According to SevenNet-l3i5 (machine-learned potential), a two-dimensional crystal of SnHfSe2Te2 has a formation enthalpy of -0.64 eV atom⁻¹. According to DFT-PBE, CoFeMn2 (space group P4mm) (+1.5% biaxial (110) strain at constant perpendicular cell length) has a net magnetic moment μ of 1.71 Bohr magnetons per atom. According to rVV10, CuGeO2 (space group P4/nmm) has a formation enthalpy of -0.84 eV atom⁻¹. At the DFT-PBEsol level, PdNiGe (space group P4/nmm) shows a density of states N(E) averaged over approximately E_F ± 0.2 eV of 0.171 states/eV per atom. According to vdW-DF2, InScYN3 (space group P3m1) (shear strain of +1.5% between the [11-20] and [1-100] directions) (remark: doubtful) has an electron effective mass m* of 0.51 m0. At the DFT-r2SCAN level, GeSi3O8 (space group P3) (at 6 GPa) shows an electron effective mass m* of 0.58 m0. At the DFT-PBEsol level, TiAgSc2N4 (space group P-6m2) (-1.5% biaxial strain parallel to (0001)) shows a density of states N(E) averaged over approximately E_F ± 0.2 eV of 0.152 states/eV per atom, an E(ε) − E(0) of 6.586 meV per atom and an average in-plane stress (σ_xx + σ_yy)/2 (tensile > 0) of -5.458 GPa. At the DFT-r2SCAN level, In2GaAlSb4 (space group P-4m2) (+2% uniaxial strain along [001]) shows an avg. transverse strain ε_T of -0.637 %.